Computed values

formula & space group & case & theory & remark & result \\
\hline
tetragonal barium titanate & - & Rh_Ti & DFT-HSE06 & the perfect host is probably unstable at 0 K & distance between Rh and its nearest neighbor O in the -3 charge state 2.21 Å; rhodium displacement from the lattice site in the -3 charge state 0.11 Å \\
magnesium oxide (MgO) & - & Rh_Mg & DD-RSH-CAM & - & distance between Rh and its nearest neighbor O in the 0 charge state 2.11 Å; rhodium displacement from the lattice site in the 0 charge state 0.00 Å; distance between Rh and its nearest neighbor O in the -1 charge state 2.28 Å; rhodium displacement from the lattice site in the -1 charge state 0.00 Å \\
alpha-tin monoxide & - & Rh_Sn & r2SCAN+rVV10 & - & distance between Rh and its nearest neighbor O in the 0 charge state 2.00 Å; rhodium displacement from the lattice site in the 0 charge state 0.71 Å; distance between Rh and its nearest neighbor O in the -1 charge state 2.06 Å; rhodium displacement from the lattice site in the -1 charge state 0.87 Å \\
bixbyite indium oxide & - & Rh_In, lattice site of multiplicity 8 and Wyckoff letter a, bonded to 6 O, bond lengths averaging 2.18 Å & DD-RSH-CAM & - & distance between Rh and its nearest neighbor O in the +4 charge state 1.84 Å; rhodium displacement from the lattice site in the +4 charge state 0.00 Å; distance between Rh and its nearest neighbor O in the +1 charge state 1.99 Å; rhodium displacement from the lattice site in the +1 charge state 0.00 Å; distance between Rh and its nearest neighbor O in the 0 charge state 2.07 Å; rhodium displacement from the lattice site in the 0 charge state 0.00 Å \\
rutile tin dioxide & P4₂/mnm & Rh_Sn & DD-RSH-CAM & - & distance between Rh and its nearest neighbor O in the -1 charge state 2.05 Å; rhodium displacement from the lattice site in the -1 charge state 0.00 Å \\
cubic yttrium oxide & Ia3̄ & Rh_Y, lattice site of multiplicity 8 and Wyckoff letter a, bonded to 6 O, bond lengths averaging 2.28 Å & DD-RSH-CAM & this charge state isn't settled & distance between Rh and its nearest neighbor O in the +4 charge state 1.90 Å; rhodium displacement from the lattice site in the +4 charge state 0.00 Å; distance between Rh and its nearest neighbor O in the +2 charge state 1.97 Å; rhodium displacement from the lattice site in the +2 charge state 0.00 Å; distance between Rh and its nearest neighbor O in the +1 charge state 2.05 Å; rhodium displacement from the lattice site in the +1 charge state 0.00 Å \\
β-gallium oxide & - & Rh_Ga, 4i Wyckoff site, 6 O neighbours, mean distance 2.00 Å & DD-RSH-CAM & - & distance between Rh and its nearest neighbor O in the +2 charge state 1.89 Å; rhodium displacement from the lattice site in the +2 charge state 0.06 Å; distance between Rh and its nearest neighbor O in the +1 charge state 1.92 Å; rhodium displacement from the lattice site in the +1 charge state 0.06 Å; distance between Rh and its nearest neighbor O in the 0 charge state 2.01 Å; rhodium displacement from the lattice site in the 0 charge state 0.09 Å \\
indium gallium zinc oxide (ZnInGaO₄) & R3m & Rh_Zn & DD-RSH-CAM & - & distance between Rh and its nearest neighbor O in the +3 charge state 1.80 Å; rhodium displacement from the lattice site in the +3 charge state 0.19 Å; distance between Rh and its nearest neighbor O in the +2 charge state 1.88 Å; rhodium displacement from the lattice site in the +2 charge state 0.23 Å; distance between Rh and its nearest neighbor O in the +1 charge state 2.01 Å; rhodium displacement from the lattice site in the +1 charge state 0.18 Å \\